Calculated properties

* elementary step CHOH* + * → CH* + OH* on Cu(111): optB88-vdW//rev-vdW-DF2 (remark: not checked against measurements) reaction energy (each species adsorbed separately) -0.15 eV
* diamond cubic Si (Fd-3m), Au on Si's site next to C on Si's site, charge 0, spin 1/2, about Cs symmetry, nucleus: Si with 3 Si at 2.34 to 2.40 Å and 1 Au at 2.47 Å, 3.75 Å from the atom with the most spin, mean of 2 alike: PBEsol on HSE06 geometries net spin on the atom (in its Voronoi cell) 0.054 electrons
* Ru(CH3C(CH2)CHC(CH2)CH2)(EtCp) adsorbed on Ru(10-15): r2SCAN+rVV10//rev-vdW-DF2 (remark: the same calculation in rev-vdW-DF2 missed its lab check) formation energy (against Ru(s), CH4(g) and H2(g)) 10.44 eV
* one Au atom on free-standing pristine monolayer 1H-MoS2, at 6% biaxial tension, adsorption site, 81-atom periodic sheet: r2SCAN+rVV10 (remark: the spin state depends on the k-mesh) highest filled level relative to the vacuum (on the atom's side) -5.16 eV, lowest empty level relative to the vacuum (on the atom's side) -5.08 eV
* 2H-AlN, vacancy on the nitrogen sublattice neighboring an oxygen atom occupying a nitrogen lattice site (V_N–O_N), charge -1, spin 1/2, about Cs symmetry, nucleus: Al with 2 N at 2.01 to 2.02 Å and 1 Al at 2.61 Å, with the most spin: r2SCAN on HSE06 geometries quadrupole coupling eQVzz/h of ²⁷Al -5.48 MHz, net spin on the atom (in its Voronoi cell) 0.234 electrons
* bare TiN(100), reaction [C4H9S]* + ZrCl4 → Cl* + [C4H9S]ZrCl3* at a full inhibitor layer of butanethiol (bound by BuSH → C4H9S* + ½ H2; 5.6 per nm²), less one molecule per cell,, 1.78 nm² cell: optB88-vdW//r2SCAN+rVV10 (remark: not checked against measurements; other bonds change too; the reference layer relaxed to a lower form) reaction energy (from the separated reactants to the separated products) 0.97 eV
* a-SiO2 (4.1 OH/nm²), reaction C3H9Si* + H2 → C3H10Si + H* at a full inhibitor layer of (diethylamino)trimethylsilane (bound by SiMe3(NEt2) + H* → SiC3H9* + C4H11N; 2.8 per nm²), 1.45 nm² supercell: HSE06-D3(BJ)//r2SCAN+rVV10 (remark: r2SCAN+rVV10 missed its lab check on layers' densities and losses; one patch of a glass that a learned potential made; the slab has a lower form) activation barrier (from the adsorbed state) 2.49 eV, transition-state energy (relative to the separated reactants) 2.45 eV, reaction energy (from the separated reactants to the adsorbed products) 0.74 eV, reaction energy (from the separated reactants to the separated products) 1.21 eV, desorption energy of the gaseous product 0.46 eV
* wurtzite AlN with Sc on 50% of the cation sites, with the dopants filling adjacent basal planes in turn, stress-free, Al24Sc24N48 cell: HSE06 hybrid DFT static permittivity perpendicular to c (at fixed strain) 10.18, static permittivity along c (at fixed strain) 11.52
* Al (Fm-3m), vanadium at a substitutional site: PBEsol + defect scattering theory (remark: it's magnetic in only some functionals) residual resistivity in the dilute limit 7.05 μΩ cm per at.%
* wurtzite Al0.67Sc0.33N with B on 16.7% of the cation sites, stress-free, one quasi-random Al24Sc16B8N48 cell: r2SCAN+rVV10 volume per cation site 21.72 Å³, c/a ratio 1.505, mean internal parameter u 0.4084
* clean GaN(10-10) surface, surface N atom (bonded to H and 3 Ga; level with the adsorbate-free surface's top heavy atom) beside reacted MeOH (split into CH3O (on Ga) and H (on N)), adsorbed at an areal density of 1.01/nm²: HSE06 ΔSCF on r2SCAN+rVV10 geometries (remark: its lab check passed, but had no case like this; other products may be lower) core-level N 1s binding energy (from the vacuum level of the adsorbate-free surface, calibrated to one measured line) 402.57 eV, core-level N 1s binding-energy shift (relative to the substrate's own line) 0.79 eV
* a-TiO2 (4.1 OH/nm²), 3-hexyne adsorbed, 1.46 nm² supercell: HSE06-D3(BJ)//r2SCAN+rVV10 (remark: not checked against measurements; one patch of a glass that a learned potential made) molecular adsorption energy (negative if bound) -1.08 eV
* W(110) whose terrace holds 0.9 F atoms per nm², etch step *WO + *F → WOF(g) (the W is an adatom, and takes F from the terrace), 1.13 nm² surface cell: transition-state theory on rev-vdW-DF2//r2SCAN+rVV10 (remark: not checked against measurements; the products lie above the transition state) log10 of the rate constant of crossing the barrier in s⁻¹ (25 °C) -3.3, log10 of the rate constant of crossing the barrier in s⁻¹ (250 °C) 3.7, log10 of the rate constant of crossing the barrier in s⁻¹ (600 °C) 7.4
* reduced-density amorphous InGaZnO4 (ρ = 5.24 g cm⁻³), O atom (bonded to 2 In and 1 Zn; 3.81 Å from the defect) at an O vacancy holding one H (charge -1; as H on metal; the missing O was bonded to 2 In, 1 Ga and 1 Zn; nearest metals Zn at 1.8 Å, Ga at 1.9 Å, In at 2.0 Å, In at 2.6 Å and In at 3.8 Å): HSE06 on r2SCAN geometries (remark: such values missed their lab check; a learned potential made the glass; it may ionize in a larger cell; metals trap two of the electrons, and in HSE06 such forms are almost never as stable as charge +1) quadrupole coupling C_Q of ¹⁷O 5.27 MHz
* SiCl3CH3_ads → SiCl2CH3_ads + Cl_ads step on the Ru/Si-terminated surface of CsCl-type RuSi(110): harmonic transition-state theory on RPBE//rev-vdW-DF2 (remark: DFT didn't follow the whole path) log10 of the backward rate constant in s⁻¹ (300 °C, per site at unit coverages) -0.5, log10 of the reaction probability per collision from the gas (300 °C) -17.3
* the second intermediate in the aqueous cleavage of the Ge-O bond of Ge(OH)3-OGe(OH)3 (a cluster model of GeO2) by HF2⁻, 3 further explicit waters, etchant at 1 mol/L, associative path; at this point: adduct: ωB97M-V/SMD//B3LYP-D4 Ge-O Wiberg bond order (bond to the leaving group) 0.42, intrinsic atomic orbital charge on the central Ge 1.78 e, intrinsic atomic orbital charge on the leaving O -0.81 e, Ge-F Wiberg bond order (new bond) 0.51
* defect complex V_In + 3 H near the heterointerface of an amorphous Al2O3 film on amorphous In3GaZn2O8, a-In3GaZn2O8 side of interface 1, d = 2.3 Å: HSE06 hybrid DFT (remark: one site in one model) net spin moment (charge state +3) 1 μB, largest Hirshfeld spin of one atom, on O (charge state +3) 0.50 μB
* Ti5Si3 (P63/mcm), Sn migration by the vacancy mechanism, on Ti's site, paired with a vacancy of Ti: PBEsol on r2SCAN geometries (remark: not checked against measurements; an upper bound; activation energies built on it missed their lab check) migration barrier (along [001]) 2.59 eV, upper bound on the migration barrier (in all three dimensions) 3.56 eV, top of the highest hop in which the guest moves (above the lowest guest-vacancy pair) 0.91 eV
* Sc-substituted AlN in the zinc blende structure, with a Sc cation site fraction of 41.7%, relaxed lattice parameters and positions (zero stress), one Al28Sc20N48 SQS, no configurational averaging: HSE06 on r2SCAN+rVV10 geometries (remark: not checked against measurements) highest filled level relative to the wurtzite phase's (aligned at the anions) -0.12 eV, lowest empty level relative to the wurtzite phase's (aligned at the anions) -0.72 eV
* amorphous Al2O3/amorphous InGaZn4O7 heterostructure, Zn atom (bonded to 4 O at 1.90 to 2.19 Å; 3.5 Å from the defect's centre; 0.4 Å into the amorphous InGaZn4O7 from the interface) at an O vacancy with added 2 H (charge +4; 1.6 Å into the amorphous Al2O3 from the interface) in a stack: HSE06 ΔSCF (remark: atoms' shifts narrowly missed their lab check; one small model of the interface; includes a wider rearrangement of the stack; atoms move off their sites; the passivant doesn't stay bonded at the defect) core-level Zn 2p binding-energy shift (relative to the mean line inside the amorphous InGaZn4O7 without the defect) 2.07 eV
* amorphous SiCN:H with a hydrogen content of 39 at.% (simulation cell Si36N22C28H54), reaction Si-CH3 + H2S → Si-SH + CH4 of one molecule with one Si-CH3 bond, at the transition state for a single 1.87 Å bond selected for its low TS energy, attacked Si coordinated by 1 N and 3 C, leaving C by 3 H and 1 Si at 111°, 111° and 112° to that bond: r2SCAN+rVV10 (remark: the glass is a bond-switching model; the highest of 2 saddles; a higher saddle may lie on the way) Bader charge of the attacked Si 2.81 e, Bader charge of the leaving C -0.50 e, Bader charge of the molecule's S -0.53 e, Bader charge of the transferred H 0.24 e
* the gas-phase reaction SiH3(NHMe) → SiH3 + NHMe: a collision-limit estimate on ωB97M-V//PBE0-D3(BJ) (remark: not checked against measurements) log10 of an upper bound on the high-pressure rate constant in s⁻¹ (200 °C) -26.2, log10 of an upper bound on the high-pressure rate constant in s⁻¹ (300 °C) -18.5, log10 of an upper bound on the high-pressure rate constant in s⁻¹ (400 °C) -13.1
* otherwise H-passivated Si(001)-2×1 surface with Ge as the topmost atomic layer, reaction SiH2* → Si* + H2(g) (elimination from an adsorbed fragment; the group's H leaves with one of its own H atoms) bridging the two atoms of one dimer (Ge and Ge), 2.36 nm² surface cell: transition-state theory on r2SCAN+rVV10 (remark: not checked against measurements; a higher saddle may lie on the way) log10 of the rate constant of crossing the barrier in s⁻¹ (400 °C) -0.2, log10 of the rate constant of crossing the barrier in s⁻¹ (600 °C) 2.8, log10 of the rate constant of crossing the barrier in s⁻¹ (800 °C) 4.7, log10 of the rate constant of crossing the barrier in s⁻¹ (1000 °C) 6.0
* the gas-phase reaction Al(CH3CH(CH2)CH3)2Cl → AlH(CH3CH(CH2)CH3)Cl + CH3C(CH2)CH3: transition-state theory on r2SCAN-D4//PBE0-D3(BJ) with Lindemann falloff (remark: the same calculation in ωB97M-V missed its lab check on main-group rates; the saddle lies below the separated products) log10 of the rate constant in s⁻¹ (300 °C, in 100 Pa of N2) 4.2